DFT results

When Mn2NCl [Pna21] is calculated with DFT-PBE, the E$_{f}$ is -0.35 eV per atom.
When MgCrAs [P4/nmm] is calculated with DFT-r2SCAN, the E$_{f}$ is -0.32 eV per atom.